Calculated properties

[PBEsol] CuCrO4 (Cmcm), (112) surface: WF = 7.0 eV
[r2SCAN] Hf2 Ni2 Pd1(201) (P4/mbm), nonmagnetic calculation: WF = 4.0 eV
[r2SCAN] Mn1 Ni4(231) (I4/m): WF = 4.4 eV
[r2SCAN] Ge7 Pb1(110) (P4̄3m): WF = 4.4 eV
[r2SCAN] Ge1 N1 Zr2(213̄0) (P6₃/mmc): WF = 3.3 eV
[r2SCAN] Al4 Co1 Pr2 Si2(001) (I4/mmm), nonmagnetic calculation: WF = 2.4 eV
[r2SCAN] anti-rutile Ti₂N(210): WF = 3.9 eV
[r2SCAN] Ir2 Si2 Sr1(001) (I4/mmm): WF = 1.6 eV
[r2SCAN] Ho1 In1 Mg1(303̄1) (P6̄2m): WF = 3.8 eV
[r2SCAN+rVV10] Ca4In2O (I41/amd), (001) surface: WF = 3.3 eV
[r2SCAN] Au1 Nb4(001) (Fmmm): WF = 4.1 eV
[r2SCAN] C3 Ti2 V2(311̄) (C2/m): WF = 4.1 eV